Within PBEsol, Al$_{3}$InPSb$_{3}$ (space group Pm, no. 6) is found to have an energy of mixing from Al4PSb3 and In4PSb3 in the R3m structure of -4.523 meV/atom.